Calculated properties

[r2SCAN] zirconium-doped GeO2 in the rutile (P42/mnm) structure (Zr on 6.25% of Ge sites, 2.2×10²¹ Zr atoms per cm³), periodic array of neutral dopants, at the undoped r2SCAN lattice, site symmetry mmm (remark: not checked against measurements): ⟨dNN⟩ around Zr = 2.031 Å, shortest Zr nearest-neighbor distance = 2.028 Å, longest bond distance from Zr to its first coordination shell = 2.038 Å, displacement of the Zr atom from its ideal lattice site = 0.00 Å, avg. NN bond length of the replaced host atom (undoped) = 1.888 Å